First-principles data

At the r²SCAN with semicore states level, an In atom (bonded to 6 O at 2.10 to 2.37 Å) in amorphous In-Ga-O with In:Ga = 1:1 (defect-free, quenched sample 3) (remark: such values missed their lab check, which had only other elements; a learned potential made the glass) shows a C_Q(¹¹⁵In) of 202 MHz.
According to r²SCAN, an In atom (bonded to 5 O; to 6 O without the defect; 2.53 Å from the defect) at an O vacancy (charge +2; the missing O was bonded to 1 In, 1 Ga and 1 Zn; nearest metals Zn at 2.4 Å, In at 2.5 Å, Ga at 2.8 Å, Zn at 3.1 Å and Zn at 3.3 Å) in amorphous 1:3:2 indium-gallium-zinc oxide (remark: such values missed their lab check, which had only other elements; a learned potential made the glass; the sign means little, as η is near 1) has a C_Q(¹¹⁵In) of 137 MHz and an EFG tensor asymmetry of 0.99.
At the LAK on r²SCAN geometries level, an In atom (bonded to 5 O; 2.94 Å from the defect) at interstitial H (charge -1; as H on metal; nearest metals In at 1.8 Å, Zn at 2.0 Å, In at 2.8 Å, In at 2.9 Å and Ga at 2.9 Å) in amorphous 2:1:1 indium-gallium-zinc oxide (remark: such values missed their lab check, which had only other elements; a learned potential made the glass; usually not the lowest form at this charge; the sign means little, as η is near 1) shows a C_Q(¹¹⁵In) of -196 MHz.
At the r²SCAN level, an In atom (bonded to 6 O; 3.43 Å from the defect) at interstitial H (charge -1; as H on metal; nearest metals In at 2.0 Å, In at 2.0 Å, In at 2.6 Å, In at 2.8 Å and In at 3.4 Å) in a-In₂O₃ (remark: such values missed their lab check, which had only other elements; a learned potential made the glass; usually not the lowest form at this charge) shows a C_Q(¹¹⁵In) of -191 MHz and an EFG tensor asymmetry of 0.52.